Relaxed structures from a DFT study of an ordered monolayer of the carboxylic acid C12H22O2 (R-COOH → RCOO* + H*, R = undec-10-enyl, H* on a surface anion) on bare rutile SnO2(110)

They can include metastable forms, forms that only their symmetry keeps from distorting, and reference structures, such as a clean host or a free molecule. Many lattices were held, and may come from another functional. Learned potentials proposed many of the starting structures, and made any amorphous part.

A slab (24 C, 44 H, 36 O and 16 Sn atoms), relaxed in rev-vdW-DF2 with the first 24 atoms held:
120
Lattice="5.2423 3.6658 0 -3.8451 5.4987 0 0 0 48" pbc="T T F"
O 0.697 4.582 1
O 3.318 6.415 1
Sn -0.614 3.666 2.164
Sn 2.007 5.498 2.164
O 0.594 1.937 2.285
O 3.216 3.77 2.285
O -1.823 5.394 2.286
O 0.799 7.226 2.286
Sn 2.619 1.833 2.57
Sn 5.24 3.666 2.57
O 0.697 4.582 3.616
O 3.318 6.415 3.616
O 2.619 1.833 4.556
O 5.24 3.666 4.556
Sn 0.696 4.582 5.634
Sn 3.317 6.415 5.634
O 0.139 2.589 5.745
O 2.76 4.421 5.745
O -1.367 4.743 5.744
O 1.254 6.576 5.744
Sn 1.308 0.917 5.898
Sn 3.93 2.749 5.898
O 2.619 1.833 7.166
O 5.24 3.666 7.166
O -1.923 2.765 7.775
O 0.681 4.585 7.773
Sn -0.617 3.671 9.122
Sn 2.004 5.502 9.078
O 0.562 1.988 9.189
Sn 5.234 3.669 9.239
O 3.179 3.818 9.158
O -1.792 5.356 9.213
O 0.825 7.183 9.194
Sn 2.616 1.842 9.266
O 0.727 4.585 10.45
O 3.302 6.392 10.452
O 2.615 1.888 11.338
O 5.191 3.684 11.279
O -1.375 4.764 12.393
O 0.13 2.601 12.492
Sn -1.928 2.776 12.532
Sn 0.679 4.585 12.525
Sn 1.273 0.909 12.625
Sn 3.947 2.783 12.664
O 1.256 6.559 12.674
O 2.731 4.47 12.751
O 2.581 1.867 13.939
O -3.815 5.484 13.95
O -1.638 3.128 14.652
O 0.247 4.448 14.652
H -0.941 7.226 14.889
C -0.789 3.914 15.2
H 4.859 3.794 15.342
O 4.484 4.007 16.316
O -0.339 7.458 16.313
H -1.499 5.345 16.547
C -1.053 4.334 16.632
C 3.675 3.091 16.805
H 2.405 6.805 16.821
H -0.077 4.499 17.122
C -1.967 3.42 17.441
H -1.426 2.485 17.663
H 2.32 4.411 17.716
H 1.287 2.121 17.923
C 2.919 3.536 18.031
H -3.011 4.994 18.498
C 2.025 2.478 18.665
C -2.456 4.068 18.741
H 3.647 3.935 18.761
H 1.085 6.412 18.901
H -1.218 7.095 18.946
H -1.592 4.385 19.359
H 0.694 3.907 19.599
C 1.897 6.791 19.556
H -0.347 1.647 19.928
C 1.309 3.036 19.895
H 2.487 5.903 19.851
H 0.669 8.29 20.533
C 0.43 2.022 20.623
H 2.063 3.431 20.606
C 1.277 7.409 20.811
H 1.039 1.142 20.906
H -0.379 6.02 20.926
H 2.08 7.793 21.471
H -0.851 3.48 21.58
C 0.411 6.419 21.593
C -0.237 2.606 21.869
H 1.027 5.547 21.884
H 3.354 4.876 21.968
H 0.547 3.001 22.546
C -1.099 1.606 22.637
H 2.982 2.384 22.56
C -0.238 7.014 22.843
H -0.481 0.735 22.928
H -1.914 5.643 22.98
H 0.55 7.415 23.512
C -1.086 6.006 23.619
H 2.863 6.728 23.612
H -0.472 5.116 23.855
C 3.501 5.867 23.89
H 1.837 4.485 24.084
H -0.943 2.613 24.539
H 1.546 1.948 24.728
C 2.688 4.85 24.691
H 3.324 3.969 24.891
C -1.654 6.571 24.925
H -0.801 6.952 25.524
H -1.966 4.545 25.746
C -2.4 5.553 25.737
H 1.439 6.213 25.856
C 2.167 5.399 26.027
C 0.346 0.292 26.457
H -0.106 1.287 26.495
H 3.022 5.858 26.564
C 1.565 4.34 26.903
H 2.17 3.432 27.03
H 1.271 8.673 27.057
C 0.393 4.427 27.537
H -0.242 5.313 27.454
H 0.03 3.623 28.181

A slab (24 C, 44 H, 36 O and 16 Sn atoms), relaxed in rev-vdW-DF2 with the first 24 atoms held:
120
Lattice="-6.4663 3.6658 0 -5.2423 -3.6658 0 0 0 48" pbc="T T F"
O -7.167 -0.917 1
O -4.546 0.916 1
Sn -5.856 0 2.164
Sn -3.235 1.833 2.164
O -4.648 -1.729 2.285
O -9.686 -0.105 2.286
O -2.027 0.104 2.285
O -7.065 1.728 2.286
Sn -2.623 -1.833 2.57
Sn -0.002 0 2.57
O -7.167 -0.917 3.616
O -4.546 0.916 3.616
O -2.624 -1.833 4.556
O -0.003 0 4.556
Sn -7.167 -0.917 5.634
Sn -4.546 0.916 5.634
O -5.103 -1.077 5.745
O -9.231 -0.756 5.744
O -2.482 0.756 5.745
O -6.61 1.077 5.744
Sn -3.934 -2.749 5.898
Sn -1.313 -0.916 5.898
O -2.623 -1.833 7.166
O -0.002 0 7.166
O -7.173 -0.897 7.774
O -4.555 0.919 7.777
Sn -8.477 -1.828 9.087
Sn -5.862 0.003 9.122
Sn -2.63 -1.826 9.236
O -4.69 -1.68 9.163
O -9.661 -0.147 9.205
O -2.055 0.155 9.172
O -7.033 1.688 9.204
Sn -5.248 -3.659 9.257
O -7.179 -0.939 10.463
O -4.512 0.907 10.452
O -5.267 -3.63 11.327
O -2.676 -1.787 11.27
O -6.619 1.108 12.389
O -5.13 -1.068 12.539
Sn -4.564 0.921 12.522
Sn -3.939 -2.73 12.65
Sn -7.179 -0.861 12.558
Sn -1.362 -0.911 12.612
O -9.237 -0.766 12.652
O -2.504 0.822 12.748
O -9.08 1.806 13.9
O -6.465 3.584 13.955
O -4.92 0.81 14.637
O -6.835 -0.465 14.712
H -0.447 0.128 14.837
H -2.802 -1.684 15.247
C -5.911 0.256 15.238
O -1.381 0.048 16.155
O -2.969 -1.571 16.308
C -5.974 0.472 16.745
C -2.194 -0.635 16.804
H -5.553 2.6 16.771
H -7.043 0.53 17.019
H -4.125 1.589 16.95
H -5.596 -0.469 17.192
C -5.18 1.684 17.262
H -7.295 -1.996 18.346
C -2.343 -0.458 18.291
H -5.811 -2.928 18.457
H -3.419 -0.44 18.538
H -10.222 0.344 18.84
C -1.615 0.768 18.807
C -5.259 1.86 18.788
H -8.422 2.285 18.764
H -8.724 -0.572 18.954
H -6.32 1.91 19.103
C -9.773 -0.554 19.305
H -4.846 0.965 19.293
C -1.649 0.881 20.322
H -5.154 -1.511 20.4
H -6.687 -0.638 20.388
H -2.697 0.879 20.68
C -6.183 -1.528 20.81
C -9.788 -0.41 20.835
H -1.178 -0.013 20.77
H -8.062 0.902 20.947
H -3.144 -1.918 20.961
H -10.834 -0.419 21.196
H -9.311 -1.299 21.29
C -9.091 0.854 21.355
C -6.125 -1.416 22.327
H -4.444 -0.065 22.362
H -6.012 0.74 22.4
H -5.586 -2.289 22.74
H -7.152 -1.476 22.738
C -5.459 -0.129 22.803
C -9.027 0.947 22.884
H -2.447 -0.558 22.985
H -7.339 2.313 22.994
H -8.482 0.074 23.287
H -10.05 0.876 23.302
C -8.37 2.234 23.391
C -5.357 -0.018 24.322
H -3.711 1.383 24.253
H -5.292 2.142 24.452
H -4.798 -0.889 24.712
H -6.366 -0.09 24.772
H -1.619 0.875 24.817
C -4.682 1.276 24.773
C -8.335 2.344 24.921
H -2.905 -1.447 25.296
C -1.334 -0.005 25.408
H -7.756 1.512 25.359
H -9.586 -0.103 26.248
C -4.457 1.362 26.288
C -0.589 0.18 26.5
H -3.808 0.538 26.632
C -9.115 -0.985 26.701
H -5.51 -2.487 26.806
H -5.435 1.218 26.789
H -6.753 3.015 27.142
C -8.102 -0.811 27.553
H -7.743 0.187 27.817
H -7.602 -1.659 28.03

A slab (24 C, 44 H, 36 O and 16 Sn atoms), relaxed in rev-vdW-DF2 with the first 24 atoms held:
120
Lattice="5.2423 3.6658 0 -3.8451 5.4987 0 0 0 48" pbc="T T F"
O 0.697 4.582 1
O 3.318 6.415 1
Sn -0.614 3.666 2.164
Sn 2.007 5.498 2.164
O 0.594 1.937 2.285
O 3.216 3.77 2.285
O -1.823 5.394 2.286
O 0.799 7.226 2.286
Sn 2.619 1.833 2.57
Sn 5.24 3.666 2.57
O 0.697 4.582 3.616
O 3.318 6.415 3.616
O 2.619 1.833 4.556
O 5.24 3.666 4.556
Sn 0.696 4.582 5.634
Sn 3.317 6.415 5.634
O 0.139 2.589 5.745
O 2.76 4.421 5.745
O -1.367 4.743 5.744
O 1.254 6.576 5.744
Sn 1.308 0.917 5.898
Sn 3.93 2.749 5.898
O 2.619 1.833 7.166
O 5.24 3.666 7.166
O -1.942 2.78 7.783
O 0.675 4.612 7.784
Sn -0.623 3.68 9.116
O 3.176 3.829 9.143
Sn 1.999 5.513 9.109
Sn 2.606 1.855 9.242
O 0.555 1.995 9.152
Sn 5.225 3.688 9.246
O -1.802 5.366 9.247
O 0.821 7.199 9.24
O 0.729 4.543 10.466
O 3.335 6.385 10.463
O 2.538 1.959 11.3
O 5.139 3.795 11.309
O -1.399 4.808 12.389
O 1.202 6.629 12.407
Sn 0.657 4.637 12.548
Sn 3.269 6.486 12.546
Sn 1.273 0.969 12.604
Sn 3.886 2.797 12.628
O 0.08 2.644 12.711
O 2.732 4.498 12.75
O 2.554 1.894 13.969
O -3.798 5.437 13.982
H -3.272 4.702 14.446
H 2.007 2.49 14.63
O -2.203 3.322 14.558
O 0.437 5.053 14.57
H 3.382 4.447 15.404
O 1.088 3.17 15.641
C 0.504 4.281 15.621
C 2.816 6.469 15.782
H -0.609 1.788 16.081
C 3.56 5.213 16.174
H -1.113 5.305 16.547
O 2.092 7.107 16.544
C -0.135 4.897 16.855
H 0.489 5.782 17.077
H 2.387 3.999 17.53
C 3.24 4.691 17.579
H 0.875 8.602 17.664
H 0.445 3.12 17.913
H -1.252 3.553 18.12
C -0.237 3.973 18.068
H 2.916 5.537 18.207
H 0.039 0.981 18.311
C 4.404 3.973 18.261
C 0.095 4.594 19.428
H 1.074 5.104 19.385
H 3.198 2.794 19.62
C 4.031 3.525 19.675
H -0.652 5.366 19.701
H 1.729 7.523 19.928
H 0.766 2.664 20.083
H 3.635 4.394 20.239
C 0.137 3.485 20.481
H -3.063 5.471 20.504
C 1.342 8.412 20.465
H -0.876 3.053 20.599
H 1.678 4.347 21.731
C 0.688 3.867 21.852
H 0.116 7.288 21.853
C 0.946 8.023 21.89
H 1.45 1.884 22.222
H 2.496 6.547 22.181
H 0.034 4.619 22.337
H 4.389 3.416 22.411
C 0.824 2.635 22.746
H -2.311 4.504 22.736
C 2.099 7.439 22.705
H -0.171 2.164 22.869
H 2.445 3.331 23.998
C 1.43 2.907 24.12
H 0.84 6.369 24.104
C 1.716 7.048 24.133
H 3.178 5.48 24.26
H -1.773 6.368 24.443
H 0.835 3.682 24.642
H 1.398 7.944 24.699
H -1.499 3.353 24.928
C 2.864 6.35 24.873
C 1.505 1.652 24.986
H 0.487 1.244 25.139
H 3.18 2.29 26.198
C 2.506 5.866 26.246
H 1.535 5.361 26.338
C 2.159 1.889 26.356
H -1.064 5.3 26.709
H 1.6 2.664 26.911
C -1.623 6.13 27.163
H -0.99 2.812 27.286
C 3.276 5.983 27.331
H 2.969 5.585 28.3
C -2.226 5.934 28.339
H 1.043 1.232 28.82
H -2.172 4.976 28.859

A slab (24 C, 44 H, 52 O and 24 Sn atoms), relaxed in rev-vdW-DF2 with the first 36 atoms held:
144
Lattice="-9.0874 1.8329 0 1.2239 -7.3316 0 0 0 48" pbc="T T F"
O -0.701 -4.583 1
O -7.167 -0.917 1
O -4.546 0.916 1
Sn -2.011 -5.499 2.164
Sn 0.61 -3.666 2.164
Sn -5.856 0 2.164
O -5.841 -5.604 2.286
O -3.22 -3.771 2.286
O -7.269 -3.562 2.285
O -0.599 -1.938 2.286
O -4.648 -1.729 2.285
O -2.027 0.104 2.285
Sn -5.245 -3.666 2.57
Sn -2.623 -1.833 2.57
Sn -0.002 0 2.57
O -0.701 -4.583 3.616
O -7.167 -0.917 3.616
O -4.546 0.916 3.616
O -5.245 -3.666 4.556
O -2.624 -1.833 4.556
O -0.003 0 4.556
Sn -0.701 -4.582 5.634
Sn -7.167 -0.917 5.634
Sn -4.546 0.916 5.634
O -1.258 -6.576 5.745
O -2.765 -4.422 5.744
O -7.725 -2.91 5.745
O -0.144 -2.589 5.744
O -5.103 -1.077 5.745
O -6.61 1.077 5.744
Sn -6.555 -4.582 5.898
Sn -3.934 -2.749 5.898
Sn -1.313 -0.916 5.898
O -5.245 -3.666 7.166
O -2.623 -1.833 7.166
O -0.002 0 7.166
O -3.335 -6.4 7.773
O -0.71 -4.564 7.773
O -7.181 -0.898 7.78
Sn -2.015 -5.492 9.101
Sn 0.606 -3.655 9.102
O -4.69 -1.68 9.137
Sn -5.861 0.004 9.101
O -2.058 0.162 9.148
O -5.815 -5.64 9.242
O -3.195 -3.814 9.194
O -7.302 -3.509 9.183
O -0.566 -1.97 9.207
Sn -2.632 -1.822 9.236
Sn 1.212 -7.319 9.259
Sn -5.247 -3.654 9.257
O -0.676 -4.593 10.442
O -4.54 0.882 10.445
O -7.149 -0.937 10.475
O 1.188 -7.299 11.334
O -5.298 -3.544 11.325
O -2.684 -1.763 11.257
O -2.805 -4.394 12.377
O -1.253 -6.539 12.511
Sn -3.312 -6.383 12.521
Sn -0.751 -4.55 12.517
O -0.152 -2.591 12.517
Sn -6.565 -4.544 12.61
Sn -7.186 -0.886 12.556
O -6.597 1.116 12.574
Sn -3.912 -2.686 12.675
Sn -1.373 -0.926 12.655
O -7.778 -2.88 12.769
O -5.146 -1.009 12.752
O -2.607 -1.836 13.942
O -5.24 -3.683 13.978
O -9.047 1.791 14.002
H -8.545 1.075 14.48
O -3.049 -6.011 14.641
O -1.142 -4.71 14.645
H -5.712 -3.043 14.645
O -7.502 -0.519 14.662
C -2.168 -5.257 15.196
O -6.383 -2.204 15.7
C -7.142 -1.212 15.712
H -3.569 -3.194 16.018
H 0.067 -0.971 16.432
H -1.924 -2.799 16.49
C -2.402 -4.914 16.647
C -2.791 -3.425 16.764
H -7.369 1.361 16.845
H -3.207 -5.558 17.033
C -7.728 -0.769 17.039
C -8.192 0.681 17.139
H -1.481 -5.117 17.221
H 0.51 -3.288 17.23
H -4.346 -1.3 17.413
H -6.976 -1.004 17.812
H 0.505 -6.41 17.864
C -3.319 -3.052 18.148
H -2.76 -0.956 18.12
C -3.676 -1.566 18.253
H -4.221 -3.657 18.365
H -6.977 -4.184 18.483
C -8.681 1.037 18.542
C -7.862 -4.826 18.669
H -0.456 -1.441 18.802
H -2.577 -3.315 18.928
H -5.363 0.571 18.885
H -7.895 0.805 19.287
H -0.413 -4.523 19.372
H -2.556 -6.447 19.606
C -4.343 -1.208 19.582
H -5.265 -1.814 19.698
C -4.697 0.273 19.719
C 0.614 -6.315 20.027
H -7.886 -2.4 20.028
H -0.305 -6.916 20.177
C 0.28 -4.831 20.181
H -5.16 -4.939 20.334
H -3.686 -1.508 20.423
H -7.785 -4.79 20.836
H -1.345 -2.671 20.877
C -5.373 0.615 21.048
H -3.599 -4.619 21.1
C -4.514 -5.238 21.183
H -6.29 0.001 21.16
C -0.333 -4.472 21.535
H 0.28 -2.395 21.519
H -1.26 -5.061 21.687
C -0.645 -2.982 21.678
H -6.212 -3.071 21.768
H -4.71 0.321 21.885
H 0.36 -4.78 22.341
C -5.232 -4.911 22.501
H -2.322 -0.778 22.458
H -6.144 -5.54 22.568
C -5.623 -3.468 22.607
C -1.243 -2.616 23.045
H -2.169 -3.206 23.191
C -1.561 -1.155 23.157
H -4.594 -5.19 23.36
C -5.308 -2.651 23.616
H -5.621 -1.605 23.627
H -0.541 -2.91 23.846
H -0.013 -6.572 24.022
C -0.978 -0.301 24.003
H -4.721 -2.999 24.471
H -0.218 -0.634 24.716

A slab (24 C, 44 H, 52 O and 24 Sn atoms), relaxed in rev-vdW-DF2 with the first 36 atoms held:
144
Lattice="-9.0874 1.8329 0 1.2239 -7.3316 0 0 0 48" pbc="T T F"
O -0.701 -4.583 1
O -7.167 -0.917 1
O -4.546 0.916 1
Sn -2.011 -5.499 2.164
Sn 0.61 -3.666 2.164
Sn -5.856 0 2.164
O -5.841 -5.604 2.286
O -3.22 -3.771 2.286
O -7.269 -3.562 2.285
O -0.599 -1.938 2.286
O -4.648 -1.729 2.285
O -2.027 0.104 2.285
Sn -5.245 -3.666 2.57
Sn -2.623 -1.833 2.57
Sn -0.002 0 2.57
O -0.701 -4.583 3.616
O -7.167 -0.917 3.616
O -4.546 0.916 3.616
O -5.245 -3.666 4.556
O -2.624 -1.833 4.556
O -0.003 0 4.556
Sn -0.701 -4.582 5.634
Sn -7.167 -0.917 5.634
Sn -4.546 0.916 5.634
O -1.258 -6.576 5.745
O -2.765 -4.422 5.744
O -7.725 -2.91 5.745
O -0.144 -2.589 5.744
O -5.103 -1.077 5.745
O -6.61 1.077 5.744
Sn -6.555 -4.582 5.898
Sn -3.934 -2.749 5.898
Sn -1.313 -0.916 5.898
O -5.245 -3.666 7.166
O -2.623 -1.833 7.166
O -0.002 0 7.166
O -0.696 -4.578 7.77
O -7.157 -0.927 7.78
O -4.541 0.902 7.768
O -5.803 -5.653 9.148
Sn -2.006 -5.502 9.081
Sn -8.469 -1.829 9.104
Sn -5.86 -0.007 9.1
O -3.188 -3.817 9.206
O -7.299 -3.513 9.179
O -0.563 -1.985 9.17
O -4.674 -1.69 9.236
O -2.056 0.147 9.188
Sn -5.248 -3.676 9.256
Sn -2.613 -1.836 9.252
Sn -9.082 1.832 9.25
O -3.339 -6.407 10.423
O -0.692 -4.573 10.43
O -7.168 -0.906 10.488
O -5.301 -3.692 11.321
O -2.577 -1.846 11.326
O -9.021 1.785 11.283
O -1.251 -6.593 12.367
Sn -3.295 -6.407 12.48
Sn -0.694 -4.614 12.493
O -2.759 -4.418 12.494
O -7.732 -2.886 12.647
Sn -3.944 -2.765 12.556
O -5.09 -1.056 12.64
Sn -7.173 -0.9 12.59
Sn -6.592 -4.613 12.734
O -0.16 -2.64 12.657
Sn -1.258 -0.899 12.661
O -6.551 1.076 12.663
O 1.16 -7.3 13.972
O -5.173 -3.684 13.971
O -2.656 -1.853 14
O -2.81 -6.356 14.619
O -1.024 -4.901 14.608
H -3.162 -1.273 14.613
H -5.443 -2.958 14.681
O -7.261 -0.756 14.696
C -1.839 -5.707 15.168
O -5.52 -1.862 15.657
C -6.456 -1.017 15.675
H -7.991 1.318 16.189
H -5.072 -5.559 16.417
C -1.597 -5.976 16.636
H -0.767 -6.712 16.655
H -2.782 -3.436 16.656
H -0.378 -4.217 16.897
C -7.127 1.196 16.866
C -6.743 -0.283 16.964
H -2.487 -6.468 17.058
C -1.205 -4.726 17.423
H -7.58 -0.837 17.434
C -2.369 -3.756 17.632
H -5.876 -0.427 17.628
H -7.419 -3.883 17.72
H -1.252 -1.915 17.834
H -5.71 -3.519 17.97
H -3.685 -1.302 18.06
H -3.191 -4.283 18.157
C -6.221 -5.609 18.269
H -0.815 -5.04 18.407
C -6.551 -4.12 18.367
C -1.945 -2.531 18.443
H -8.292 1.139 18.683
H -5.365 -5.824 18.939
C -3.105 -1.664 18.931
H -1.911 0.122 19.208
H -1.358 -2.867 19.321
H -8.032 -1.958 19.362
H -4.33 0.803 19.388
H -3.805 -2.284 19.524
H -6.32 -1.624 19.643
C -6.852 -3.714 19.814
C -2.638 -0.483 19.784
C -7.171 -2.233 20.002
H -7.699 -4.32 20.192
C -3.777 0.414 20.266
H -3.651 -4.437 20.437
H -5.991 -3.982 20.455
H -1.261 -5.211 20.598
H -2.083 -0.868 20.66
H -4.505 -0.192 20.84
H -8.725 -0.16 20.924
C -2.085 -5.737 21.12
H -7.051 0.264 21.28
C -3.207 -4.73 21.41
C -7.488 -1.855 21.449
C -7.883 -0.387 21.607
H -1.846 -3.013 21.67
H -8.31 -2.496 21.824
H -4.018 -5.207 21.99
H -1.657 -6.105 22.071
C -2.729 -3.495 22.112
H -6.611 -2.077 22.088
H -0.519 -0.16 22.515
C -8.286 -0.019 23.043
C -3.283 -2.951 23.199
C -8.761 1.397 23.163
H -0.007 -2.539 23.363
H -4.16 -3.399 23.675
H -2.878 -2.044 23.655
H -7.437 -0.189 23.728
C -7.01 -5.005 23.963
H -7.4 -3.986 23.997
H -6.169 -5.236 24.625

A slab (24 C, 44 H, 52 O and 24 Sn atoms), relaxed in rev-vdW-DF2 with the first 36 atoms held:
144
Lattice="7.8635 5.4987 0 -3.8451 5.4987 0 0 0 48" pbc="T T F"
O 0.697 4.582 1
O 3.318 6.415 1
O 5.939 8.248 1
Sn -0.614 3.666 2.164
Sn 2.007 5.498 2.164
Sn 4.628 7.331 2.164
O 0.594 1.937 2.285
O 3.216 3.77 2.285
O -1.823 5.394 2.286
O 5.837 5.603 2.285
O 0.799 7.226 2.286
O 3.42 9.059 2.286
Sn 2.619 1.833 2.57
Sn 5.24 3.666 2.57
Sn 7.861 5.499 2.57
O 0.697 4.582 3.616
O 3.318 6.415 3.616
O 5.939 8.248 3.616
O 2.619 1.833 4.556
O 5.24 3.666 4.556
O 7.861 5.499 4.556
Sn 0.696 4.582 5.634
Sn 3.317 6.415 5.634
Sn 5.939 8.248 5.634
O 0.139 2.589 5.745
O 2.76 4.421 5.745
O -1.367 4.743 5.744
O 5.381 6.254 5.745
O 1.254 6.576 5.744
O 3.875 8.409 5.744
Sn 1.308 0.917 5.898
Sn 3.929 2.749 5.898
Sn 6.551 4.582 5.898
O 2.619 1.833 7.166
O 5.24 3.666 7.166
O 7.861 5.499 7.166
O -1.916 2.746 7.768
O 0.7 4.576 7.779
O 3.316 6.405 7.772
Sn -0.605 3.668 9.092
Sn 2.003 5.491 9.112
Sn 4.625 7.327 9.087
O 0.57 1.981 9.225
O 3.177 3.811 9.174
O -1.789 5.351 9.208
O 5.808 5.648 9.195
O 0.826 7.169 9.155
O 3.457 9.015 9.172
Sn 1.393 9.156 9.241
Sn -1.218 7.331 9.265
Sn 4.017 10.994 9.252
O -1.915 2.766 10.417
O 3.303 6.414 10.44
O 0.682 4.586 10.489
O -1.174 7.332 11.339
O 1.38 9.103 11.265
O 4.031 10.974 11.326
O 5.408 6.242 12.411
O 3.891 8.396 12.429
Sn 3.339 6.41 12.517
Sn 5.933 8.221 12.468
O 0.118 2.562 12.618
O 2.771 4.43 12.583
Sn 0.713 4.558 12.587
Sn -2.513 6.407 12.598
Sn 2.665 10.024 12.615
O -1.364 4.691 12.71
O 1.29 6.538 12.711
Sn 0.139 8.266 12.739
O 5.283 3.695 13.967
O -1.245 7.292 13.977
O 4.017 10.988 14
H -3.404 4.869 14.618
O 3.767 6.588 14.632
O 5.599 7.975 14.604
O 0.921 4.349 14.67
H -0.871 6.633 14.711
C 4.856 7.059 15.123
C 0.493 4.927 15.744
O -0.432 5.78 15.809
H -0.538 1.695 16.115
H 3.157 4.392 16.126
H 5.411 5.337 16.097
H 2.398 2.827 16.384
C 5.335 6.404 16.393
C 2.544 3.818 16.843
C 6.668 6.896 16.949
C 1.195 4.512 17.022
H 4.522 6.437 17.14
H 3.671 10.42 17.137
H 1.429 9.015 17.317
H 1.502 1.099 17.55
H -1.353 2.304 17.564
H 0.491 3.867 17.581
H 1.302 5.427 17.63
H 0.644 7.471 17.622
C 7.359 5.814 17.779
C 0.796 8.479 18.05
C 3.286 3.677 18.171
C 0.835 0.755 18.362
H -2.069 4.315 18.45
H 3.437 4.68 18.618
H 6.693 5.48 18.598
H 3.539 8.275 18.62
H 2.657 3.122 18.895
H 2.788 6.7 18.915
H 0.672 1.627 19.027
C -2.315 5.142 19.146
H -0.346 6.029 19.115
C 2.893 7.722 19.33
C 1.519 8.386 19.393
H 5.476 3.9 19.825
H -0.124 3.642 19.934
H -3.018 4.722 19.89
C -1.043 5.599 19.856
H 5.599 7.523 19.923
H 0.883 7.83 20.107
H 4.854 5.951 20.267
C -0.353 4.476 20.628
H 1.67 5.255 20.6
H -1.291 6.42 20.558
C 4.955 6.985 20.647
C 3.581 7.65 20.694
H 3.679 8.673 21.105
H -0.177 1.378 21.157
C 0.929 4.903 21.341
H -1.06 4.063 21.372
H 2.935 7.1 21.404
H 1.813 2.924 21.527
C 7.058 6.425 21.935
H 0.71 5.766 22
C 5.655 6.949 22.012
C 1.544 3.774 22.181
H 0.275 8.237 22.283
H 5.68 7.982 22.414
H -3.077 5.171 22.609
C 7.59 5.484 22.72
H 5.062 6.351 22.726
H 0.769 3.397 22.877
C 3.938 3.603 22.929
C 2.744 4.199 22.969
H 4.777 3.945 23.537
H 7.012 5.001 23.513
H 2.601 5.065 23.63

A slab (12 C, 22 H, 34 O and 16 Sn atoms), relaxed in rev-vdW-DF2 with the first 24 atoms held:
84
Lattice="5.2423 3.6658 0 -3.8451 5.4987 0 0 0 48" pbc="T T F"
O 0.697 4.582 1
O 3.318 6.415 1
Sn -0.614 3.666 2.164
Sn 2.007 5.498 2.164
O 0.594 1.937 2.285
O 3.216 3.77 2.285
O -1.823 5.394 2.286
O 0.799 7.226 2.286
Sn 2.619 1.833 2.57
Sn 5.24 3.666 2.57
O 0.697 4.582 3.616
O 3.318 6.415 3.616
O 2.619 1.833 4.556
O 5.24 3.666 4.556
Sn 0.696 4.582 5.634
Sn 3.317 6.415 5.634
O 0.139 2.589 5.745
O 2.76 4.421 5.745
O -1.367 4.743 5.744
O 1.254 6.576 5.744
Sn 1.308 0.917 5.898
Sn 3.93 2.749 5.898
O 2.619 1.833 7.166
O 5.24 3.666 7.166
O -1.91 2.75 7.766
O 0.69 4.568 7.772
Sn -0.614 3.663 9.114
Sn 2.008 5.499 9.065
O 0.559 1.978 9.214
O 3.187 3.82 9.183
O -1.797 5.343 9.195
O 0.837 7.184 9.151
Sn -1.22 7.33 9.238
Sn 1.392 9.159 9.28
O 0.71 4.616 10.445
O 3.285 6.408 10.433
O -1.171 7.317 11.265
O 1.374 9.114 11.371
O 0.143 2.588 12.38
Sn -1.905 2.747 12.495
Sn 0.689 4.578 12.517
O -1.381 4.728 12.49
Sn 1.343 0.94 12.621
O 2.75 4.451 12.703
Sn 0.041 8.205 12.713
O 1.296 6.551 12.75
O 2.568 1.825 13.95
O 0.001 0.029 14.047
H -0.452 0.684 14.622
O -1.427 2.844 14.642
O 0.35 4.309 14.623
C -0.542 3.6 15.2
H 1.975 2.61 16.203
C -0.584 3.675 16.708
H -1.337 4.458 16.933
H 1.161 4.923 16.891
H -1.002 2.727 17.086
H 0.591 7.246 17.18
C 1.783 2.881 17.259
C 0.756 4.009 17.356
H 3.584 4.077 17.372
H 1.371 1.974 17.749
C 3.09 3.27 17.95
C 0.222 7.613 18.157
H 0.582 4.243 18.421
H -3.221 5.092 18.552
H 2.621 6.285 18.552
H -0.321 6.763 18.617
H 2.849 3.707 18.938
C 1.398 7.993 19.059
C 2.271 6.807 19.46
H -0.516 1.87 19.688
H -1.178 4.311 19.803
H 1.654 6.069 20.01
H 1.01 8.48 19.974
H 1.841 1.834 20.271
C -1.768 3.53 20.319
C -0.864 2.33 20.631
H 3.763 5.227 21.141
C 1.586 2.366 21.193
H -2.117 3.989 21.264
C 0.318 2.666 21.489
H 2.412 2.626 21.859
H 0.099 3.195 22.426

A slab (12 C, 22 H, 34 O and 16 Sn atoms), relaxed in rev-vdW-DF2 with the first 24 atoms held:
84
Lattice="5.2423 3.6658 0 -3.8451 5.4987 0 0 0 48" pbc="T T F"
O 0.697 4.582 1
O 3.318 6.415 1
Sn -0.614 3.666 2.164
Sn 2.007 5.498 2.164
O 0.594 1.937 2.285
O 3.216 3.77 2.285
O -1.823 5.394 2.286
O 0.799 7.226 2.286
Sn 2.619 1.833 2.57
Sn 5.24 3.666 2.57
O 0.697 4.582 3.616
O 3.318 6.415 3.616
O 2.619 1.833 4.556
O 5.24 3.666 4.556
Sn 0.696 4.582 5.634
Sn 3.317 6.415 5.634
O 0.139 2.589 5.745
O 2.76 4.421 5.745
O -1.367 4.743 5.744
O 1.254 6.576 5.744
Sn 1.308 0.917 5.898
Sn 3.93 2.749 5.898
O 2.619 1.833 7.166
O 5.24 3.666 7.166
O 0.714 4.58 7.771
O 3.314 6.397 7.765
Sn -0.613 3.661 9.062
O -1.792 5.339 9.147
Sn 2.012 5.494 9.112
O 0.561 1.978 9.19
O 3.193 3.813 9.219
O 0.841 7.181 9.191
Sn -1.223 7.32 9.238
Sn -3.837 5.494 9.28
O -1.908 2.778 10.432
O 0.66 4.581 10.442
O -1.22 7.259 11.265
O -3.782 5.485 11.371
O 2.769 4.405 12.361
Sn 0.711 4.574 12.51
Sn 3.321 6.383 12.494
O 1.282 6.571 12.503
Sn 0.059 8.213 12.622
O 0.123 2.595 12.689
Sn -2.472 6.429 12.714
O -1.349 4.681 12.762
O 2.649 1.873 13.953
O 5.218 3.67 14.047
H 4.758 4.331 14.611
O 1.095 4.764 14.612
O 3.078 5.935 14.643
C 2.086 5.318 15.193
H -0.39 6.357 16.239
C 2.127 5.201 16.7
H 0.354 3.987 16.834
H 2.868 4.403 16.916
H 2.556 6.136 17.096
H 1.005 1.721 17.232
H -2.05 4.861 17.262
C 0.78 4.873 17.334
C -0.226 6.023 17.281
H 0.188 6.891 17.834
C -1.555 5.609 17.914
C 1.332 1.266 18.186
H 4.75 3.786 18.429
H 0.946 4.593 18.389
H -1.106 2.571 18.609
H 1.875 2.063 18.733
H -1.346 5.095 18.872
C 0.12 0.835 19.015
C -0.755 1.994 19.484
H 2.697 4.465 19.741
H 2.008 6.896 19.819
H -3.372 5.771 19.9
H -0.143 2.698 20.082
C 3.286 5.207 20.313
H -0.353 6.829 20.422
C 2.371 6.37 20.721
H 3.64 4.679 21.218
H -2.263 3.437 21.288
C -0.074 6.228 21.293
C 1.203 5.94 21.556
H -0.887 5.889 21.941
H 1.444 5.341 22.444
